Calculated properties

[hybrid DFT (HSE06)] ordered ZnSe0.875S0.125 (space group F-43m), S_i center: ZPL (e⁻ capture at q = +1) = 2.21 eV, Franck-Condon shift dFC for capture of an electron by a center of charge +1 = 0.43 eV, mean phonon energy Eph for capture of an electron by the +1 charge state = 37 meV, HR factor S, lower limit (e⁻ capture, charge state +1) = 11.7, classical barrier for nonradiative electron capture in the +1 charge state = 1.83 eV, luminescence peak if a centre of charge +1 captures an electron radiatively = 1.78 eV
[hybrid DFT (HSE06)] Ba2Mn2OSe2F2 (001) surface (space group I4/mmm), terminated by a half-occupied layer of Se, with Mn2O beneath, from the bulk band edges: ionization potential (IP) = 6.24 eV
[r2SCAN+rVV10] Sc2OCl3 (space group C2/m): exfoliation energy normalised by in-plane area = 15.8 meV/Å², exfoliation energy = 42 meV per atom, ionisation energy of the monolayer = 4.37 eV, electron affinity EEA of the free-standing monolayer = 3.26 eV
[hybrid DFT (HSE06)] CuGa4AlTe8 (101) surface (space group P-42m), terminated by 2 Te, with 2 Ga beneath, from the bulk band edges: ionization potential (IP) = 5.46 eV